Calculated properties

Se2 Te1 in C2/m, #12, ε_biax = -1.5% in the (100) plane | PBEsol+D3(BJ) | energy relative to the unstrained cell: 3.530 meV/atom | mean in-plane stress, positive in tension: -1.153 GPa
scheelite-type LuVO4 in I41/a, #88, ε_biax = +1% in the (110) plane | PET-MAD-S 1.6 (machine-learned potential) | energy relative to the unstrained cell: 1.660 meV/atom | mean in-plane stress, positive in tension: 2.329 GPa
Al2 S1 Se2 in Cc, #9, ε_biax = +1% in the (010) plane | PET-MAD-S 1.6 (machine-learned potential) | energy relative to the unstrained cell: 1.097 meV/atom | mean in-plane stress, positive in tension: 0.721 GPa
KNa2POS3 in Cm, +4.5% biaxial strain in the (001) plane, other dimensions held | DFT-PBEsol | energy relative to the unstrained cell: 14.07 meV/atom | mean in-plane stress, positive in tension: 2.044 GPa
C4 Si3 Ti1 in P3m1, #156, uniaxial strain ∥ [0001]: +0.8% | PET-OMAD-S (machine-learned potential) | energy relative to the unstrained cell: 0.938 meV/atom | uniaxial stress, positive in tension: 3.280 GPa
Bi2 Pd1 Pt2 in R-3m, #166, ε_biax = +1% in the (0001) plane | SevenNet-0 (machine-learned potential) | energy relative to the unstrained cell: 1.416 meV/atom | mean in-plane stress, positive in tension: 0.999 GPa
Ge1 S2 in I-42d, #122, (001) biaxial strain, ε_∥ = +3%, ε_⊥ = 0 | DFT (r2SCAN) | energy relative to the unstrained cell: 5.643 meV/atom | mean in-plane stress, positive in tension: 1.156 GPa
Ca1 Se1 Te3 Zn3 in R3m, #160, ε_biax = +0.8% in the (0001) plane | DFT (r2SCAN) | energy relative to the unstrained cell: 1.015 meV/atom | mean in-plane stress, positive in tension: 0.659 GPa
B1 Na1 O2 in Cmc21, #36, uniaxial strain ∥ [010]: +3% | vdW-DF3-opt2 (remark: doubtful: it relaxed to a cell whose proportions differ from the given one's by over 8%) | energy relative to the unstrained cell: 2.572 meV/atom | uniaxial stress, positive in tension: 2.231 GPa
C1 F1 La1 O3 in P-62m, #189, strained +3.6% in shear between [0001] and [11-20] | OFR2 | energy relative to the unstrained cell: 1.853 meV/atom | shear stress: 1.374 GPa
CdZn4SeTe4 in R3m, +2.4% biaxial strain in the (10-10) plane | DFT-PBEsol | energy relative to the unstrained cell: 8.567 meV/atom | mean in-plane stress, positive in tension: 2.002 GPa
BaSr2CaO4 in Cmmm, -2.4% biaxial strain in the (001) plane, other dimensions held | rigid-ion Morse (force field) | energy relative to the unstrained cell: 12.20 meV/atom | mean in-plane stress, positive in tension: -5.127 GPa
3R-MoSe2, (0001) biaxial strain, ε_∥ = +2.4%, ε_⊥ = 0 | GFN1-xTB (tight binding) (remark: doubtful: it relaxed to a cell whose proportions differ from the given one's by over 8%) | energy relative to the unstrained cell: 11.25 meV/atom | mean in-plane stress, positive in tension: 3.542 GPa
beta-Ga2O3 in C2/m, #12, ε_biax = -1% in the (001) plane | DFT-PBEsol | energy relative to the unstrained cell: 2.132 meV/atom | mean in-plane stress, positive in tension: -3.215 GPa
F6 In1 Th1 Tl1 in P-6, #174, ε_biax = -1.5% in the (0001) plane | PET-OMat-S (machine-learned potential) | energy relative to the unstrained cell: 2.233 meV/atom | mean in-plane stress, positive in tension: -1.360 GPa
L12 Fe3Ga, ε_biax = +1% in the (001) plane | PET-OMat-S (machine-learned potential) | energy relative to the unstrained cell: 0.748 meV/atom | mean in-plane stress, positive in tension: 0.883 GPa